Simulation summary

When the reaction [C6H5N]H* + MoO2(acac)2 → [C6H5N]MoO2(acac)* + Hacac (MoO2(acac)2 = bis(acetylacetonato)dioxomolybdenum) at a full inhibitor layer of aniline (bound by aniline + OH* → C6H6N* + H2O; 4.5 per nm²) on amorphous Al2O3 with 7.2 OH/nm² (1.11 nm² cell, gas at 10 Pa) is calculated with transition-state theory on HSE06-D3(BJ)//r2SCAN+rVV10 (remark: not checked against measurements; from a constrained structure, not a true saddle; one patch of a glass that a learned potential made; the slab has a lower form; with estimated vibrations), the log10 of the reaction probability per collision (250 °C) is -46.3.
We ran r2SCAN+rVV10 on the reaction Hf(NEtMe)4 → Hf(NEtMe)3* + NEtMe* (Hf(NEtMe)4 = tetrakis(ethylmethylamido)hafnium) on Mo(110), with half a layer of O in threefold hollows (2×1) (1.12 nm² cell) (remark: crowded by its periodic images) and found that its Hf-N distance at the transition state (a bond that the reaction breaks) is 2.49 Å and its lower bound on the transition state's imaginary frequency is 45 cm-1.